DFT results

formula & space group & functional & remark & mixing energy relative to WN and TaN in the P63mc structure [meV per atom] \\
\hline
WTa7N8 & P-3m1 & MACE-MPA-0 (machine-learned potential) & doubtful & 1.519 \\